DFT results

| Formula | System | Functional | Remark | Quadrupole coupling eQVzz/h of ⁴⁷Ti [MHz] |
|---|---|---|---|---|
| aluminum nitride AlN | Ge-on-Al substitution paired with a Ti-on-Al substitution, charge +1, spin 1/2, about Cs symmetry, nucleus: Ti with 4 N at 1.95 to 2.11 Å, part of the defect and with the most spin | PBEsol on HSE06 geometries | not checked against measurements | -30.1 |